{"formula": "monoclinic C₄H₄Li₂O₆", "sg": "P2₁/c, monoclinic", "xc": "r2SCAN+rVV10 shifted to the HSE06 gap", "n at 589 nm along the indicatrix axis 40° from the crystallographic c axis": 1.49, "refractive index at 589 nm in a direction 46° from the a axis": 1.60, "real part of the refractive index for E ∥ b at 589 nm": 1.70}
{"formula": "triclinic CaLaAgFeO₆", "sg": "P1, triclinic", "xc": "r2SCAN+U", "single-crystal elastic constant C11 [GPa]": 185, "single-crystal elastic constant C12 [GPa]": 91.7, "single-crystal elastic constant C13 [GPa]": 103, "single-crystal elastic constant C22 [GPa]": 170, "single-crystal elastic constant C23 [GPa]": 111, "single-crystal elastic constant C33 [GPa]": 227}
{"formula": "orthorhombic Mg₃PdSn", "sg": "Pmma, orthorhombic", "xc": "r²SCAN", "Pd 4d orbital occupancy per atom": 9.7, "normalized first moment of the occupied Pd 4d projected density of states about EF [eV]": -3.38, "Sn 5s orbital occupancy per atom": 1.7, "normalized first moment of the occupied Sn 5s projected density of states about EF [eV]": -7.39, "Sn 5p orbital occupancy per atom": 3.7, "normalized first moment of the occupied Sn 5p projected density of states about EF [eV]": -2.95}
{"formula": "BaNi2Al3", "sg": "Cmcm", "xc": "r²SCAN", "Ba 5p orbital occupancy per atom": 5.9, "normalized first moment of the occupied Ba 5p projected density of states about EF [eV]": -13.53, "Ni 3d orbital occupancy per atom": 8.9, "normalized first moment of the occupied Ni 3d projected density of states about EF [eV]": -2.07, "Al 3p orbital occupancy per atom": 2.5, "normalized first moment of the occupied Al 3p projected density of states about EF [eV]": -2.94}